Task: estimate the DFT-r2SCAN result for LiTaMoO6 (space group R3, rhombohedral).
Answer: magnetization M 0.00 μB per atom

Q: What does r2SCAN+rVV10 give for TlAs4O6(N3) (space group P6/mmm, hexagonal)?
A: The magnetization M is 0.00 μB per atom.

Q: What does DFT-PBEsol give for Ti3Te4 (space group P6_3/m, hexagonal)?
A: The magnetization M is 0.00 μB per atom.

Q: What does DFT-r2SCAN give for RuH3 (space group Pm-3m, cubic)?
A: The magnetization M is 0.00 μB per atom.

Q: What does DFT-PBEsol give for Na2Ni2GeSi (space group P4mm, tetragonal)?
A: The magnetization M is 0.00 μB per atom.

Q: What does DFT-r2SCAN give for cubic K2Sn2O3?
A: The magnetization M is 0.00 μB per atom.

Task: estimate the r2SCAN+rVV10 result for NaIrS2 (space group R-3m, rhombohedral).
Answer: magnetization M 0.00 μB per atom

Task: estimate the DFT-r2SCAN result for Nb6PtCd (space group Pm-3).
Answer: magnetization M 0.00 μB per atom

Q: What does DFT-r2SCAN give for K2B6H6 (space group Fm-3m, cubic)?
A: The magnetization M is 0.00 μB per atom.

Task: estimate the r2SCAN+D4 result for LiI3 (space group P42/m).
Answer: magnetization M 0.00 μB per atom

Task: estimate the DFT-r2SCAN result for SrMo2O6 (space group Fm-3m, cubic).
Answer: magnetization M 0.00 μB per atom

Q: What does DFT-r2SCAN give for stibiocolumbite (NbSbO4)?
A: The magnetization M is 0.00 μB per atom.